Computed values

r2SCAN run on Li3GaGeO5 (Pna2_1) finished: volume = 10.6 Å³ per atom
r²SCAN+rVV10 run on K2Na2Se3S3 (P21) finished: static dielectric constant = 11.0
r2SCAN run on Y2RhH2 (I4/mmm) finished: phonon-limited resistivity at 300 K along the best direction in r2SCAN = 10.03 μΩ cm, ratio of the highest to the lowest resistivity by direction in r2SCAN = 1.71, phonon-limited resistivity at 77 K by Ziman's formula in r2SCAN = 1.91 μΩ cm, rise of the phonon-limited resistivity with temperature at 300 K in r2SCAN = 0.388 % per K, Drude lifetime of the electrons at 300 K = 22.0 fs, plasma energy in r2SCAN = 4.37 eV
r²SCAN+rVV10 run on NbSeS3 (P1) finished: hole mass in the heaviest direction = 4.64 mₑ, holes' distance to the next band at their edge = 1.53 eV, electrons' least distance to the next band, among the states near their edge = 0.85 eV, least vertical distance from the holes' band to the next, near its edge = 1.30 eV
r²SCAN+rVV10 run on HgAlS2 (P-1) finished: density = 5.28 g/cm³, energy above competing phases = 26 meV/atom, cohesive energy = 3.50 eV/atom
r2SCAN run on LiBiTe2 (Fdd2) finished: formation energy = -0.57 eV per atom
PBEsol run on La2RhN3 (Immm) finished: logarithmic mean energy of the phonons that couple = 29.6 meV, product of λ and the phonons' mean square energy = 455 meV²
r2SCAN run on NaZn2GaO4 (I-42m) finished: mean electron effective mass = 0.28 electron masses
r²SCAN+rVV10 run on MgSc2Te2Br4 (C2/m) finished: formation energy = -1.65 eV per atom
r2SCAN run on LiCoP (P4/nmm) finished: formation energy = -0.65 eV per atom
r2SCAN run on LiPtH (P4/mmm) finished: phonon-limited resistivity at 300 K along the best direction in r2SCAN = 1.78 μΩ cm, ratio of the highest to the lowest resistivity by direction in r2SCAN = 1.92, phonon-limited resistivity at 77 K by Ziman's formula in r2SCAN = 0.36 μΩ cm, rise of the phonon-limited resistivity with temperature at 300 K in r2SCAN = 0.528 % per K, Drude lifetime of the electrons at 300 K in r2SCAN = 23.7 fs, plasma energy in r2SCAN = 8.88 eV
r2SCAN run on GaAlB (P-3m1) finished: volume = 12.7 Å³ per atom
phonons at Γ and the response to a field (r²SCAN) run on BaP8 (P-1) finished: static permittivity, as AMSET was given it = 12.4, polar phonon's effective energy = 16 meV
r²SCAN+rVV10 with independent particles and r²SCAN+rVV10's gap run on Mg2P2Se6 (R-3) finished: electronic permittivity by independent particles = 6.90, spread of the onset of absorption between polarisations = 0.15 eV
r²SCAN+D4 run on AlSbI5 (P-1) finished: density = 4.44 g/cm³, energy above competing phases = 50 meV/atom
r2SCAN run on FeTeSe (Pmn2_1) (remark: without LO-TO splitting) finished: highest zone-center phonon frequency = 287 cm⁻¹